First-principles data

Within HSE06, La2AlN3 (C2/c) is found to have a calculated minimum direct band gap of 2.62 eV and a bandgap calculated with spin–orbit coupling (SOC) of 2.57 eV.